First-principles data

Crystal  Space group  Case  Theory  Length of the most stretched Al–P bond at 38.5% shear strain [Å]
aluminum phosphide (AlP)  F4̄3m  in shear on (111) along [1-10], other stresses relaxed  r2SCAN  2.454